Calculated properties

H2_ad → 2 H_ad on Ru(10-15)
functional: optB88-vdW//rev-vdW-DF2
remark: not checked against measurements
reaction energy at infinite separation of the adsorbed species: -0.67 eV

pristine Mo(110), reaction MoCl5 → MoCl4* + Cl* at a full inhibitor layer of HCOOH (bound by HCOOH → CHO2* + ½ H2; 7.2 per nm²), less one molecule per cell,, 1.54 nm² cell
functional: r2SCAN+rVV10
remark: not checked against measurements; a product has no bond to the surface, and might desorb; the inhibitors move aside, over an unknown barrier
final-state energy with products adsorbed, relative to reactants at infinite separation: -2.06 eV